Simulation summary

Compound & System & Functional & Remark & Result \\
\hline
the gas-phase ligand exchange MoOF4 + Al(CH3)2Cl → MoOClF3 + Al(CH3)2F & - & CCSD(T)//ωB97X-D3(BJ) & not checked against measurements & molar reaction enthalpy Δ_rH at T = 298 K -10.1 kJ/mol \\
gas-phase reaction ScCl3 + H2O → ScCl2(OH) + HCl & - & PBE0-D3(BJ) & not checked against measurements & ΔH(298 K) of reaction 29.3 kJ/mol; reaction entropy at 298 K and 1 bar 11 J/(mol K) \\
gas-phase reaction cymene → cyclo[C(C(CH2)(CH3))CHCHC(CH3)CHCH] + H2 & cymene: p-cymene & RPBE//PBE0-D3(BJ) & not checked against measurements & enthalpy change for the reaction at 298 K 93.4 kJ/mol \\
the gas-phase ligand exchange VOCl3 + Si2H6 → VH(O)Cl2 + SiH3SiH2Cl & - & PW6B95-D3(BJ)//ωB97X-D3(BJ) & not checked against measurements & molar reaction enthalpy Δ_rH at T = 298 K 48.6 kJ/mol \\
the gas-phase reaction AlH2(N(CH3)2) → AlH2(CH3NCH2) + H & - & rev-vdW-DF2//PBE0-D3(BJ) & not checked against measurements & enthalpy change for the reaction at 298 K 366.1 kJ/mol \\
gas-phase reaction Al(CH3O)Cl2 → Al(HCHO)Cl2 + H & - & RPBE//PBE0-D3(BJ) & not checked against measurements & enthalpy change for the reaction at 298 K 372.4 kJ/mol \\
the gas-phase reaction cyclo[C(CH2CH3)CH2CH2CHCHCH] → cyclo[C(CHCH3)CH2CHCHCHCH] + H2 & - & PBE0-D3(BJ) & not checked against measurements & enthalpy change for the reaction at 298 K 113.0 kJ/mol; reaction entropy at 298 K and 1 bar 123 J/(mol K) \\
gas-phase reaction BiH3 → BiH + H2 & - & ωB97M(2)//PBE0-D3(BJ) & not checked against measurements; spin-orbit coupling is treated only roughly & ΔH(298 K) of reaction 17.3 kJ/mol \\
gas-phase ligand exchange between BBr3 and SiH3N(CH3)2 to form BBr2N(CH3)2 and SiH3Br & - & PW6B95-D3(BJ)//ωB97X-D3(BJ) & not checked against measurements & molar reaction enthalpy Δ_rH at T = 298 K -119.3 kJ/mol \\
gas-phase ligand exchange between ReF6 and Si2H6 to form ReHF5 and SiH3SiH2F & - & PBE0-D3(BJ)//ωB97X-D3(BJ) & not checked against measurements; strong spin-orbit coupling is left out & molar reaction enthalpy Δ_rH at T = 298 K -25.6 kJ/mol \\
gas-phase reaction Sn(OEt)2 → SnH(OEt) + MeCHO & - & CCSD(T)//PBE0-D3(BJ) & not checked against measurements & ΔH(298 K) of reaction 152.9 kJ/mol \\
gas-phase reaction GeCl3(StBu) → GeCl3(SH) + Me2C=CH2 & - & PBE0-D3(BJ) & not checked against measurements & ΔH(298 K) of reaction 90.8 kJ/mol; reaction entropy at 298 K and 1 bar 191 J/(mol K) \\
gas-phase reaction NH3 + cyclo[CH2SiH2CH2SiH2] → CH3SiH2CH2SiH2NH2 & second reactant: a molecular model of a carbosilane ring of two Si; surface modeled: a low-k organosilicate & CCSD(T)//ωB97X-D3(BJ) & not checked against measurements & molar reaction enthalpy Δ_rH at T = 298 K -129.9 kJ/mol \\
gas-phase ligand exchange between ZnCl2 and AlI3 to form ZnClI and AlClI2 & - & PW6B95-D3(BJ)//ωB97X-D3(BJ) & not checked against measurements & molar reaction enthalpy Δ_rH at T = 298 K -33.1 kJ/mol \\
AlH(CH3)2 + SiH2 → AlH(SiH2CH3)(CH3) (insertion, gas phase) & - & ωB97M-V//ωB97X-D3(BJ) & - & molar reaction enthalpy Δ_rH at T = 298 K -207.4 kJ/mol; reaction free energy ΔG at 100 °C and 1 bar -149.9 kJ/mol; reaction free energy ΔG at 200 °C and 1 bar -134.3 kJ/mol; reaction free energy ΔG at 300 °C and 1 bar -118.7 kJ/mol; reaction free energy ΔG at 400 °C and 1 bar -103.2 kJ/mol \\
gas-phase reaction WCl5 + cyclo[NHSiH2NHSiH2] → W(cyclo[NSiH2NHSiH2])Cl4 + HCl & second reactant: a molecular model of a silazane ring of two Si; surface modeled: silicon nitride & r²SCAN-D4//ωB97X-D3(BJ) & not checked against measurements; a structure keeps a stray imaginary mode; strong spin-orbit coupling is left out & molar reaction enthalpy Δ_rH at T = 298 K -37.9 kJ/mol \\